{"formula": "W substituting for Ni at the Σ5 (310)[001] symmetric tilt grain boundary in CsCl-type NiAl", "case": "one solute atom per 0.78 nm²", "xc": "RPBE", "remark": "not checked against measurements", "segregation energy from a substitutional site in bulk NiAl (negative if bound) (most stable site) [eV]": -1.05}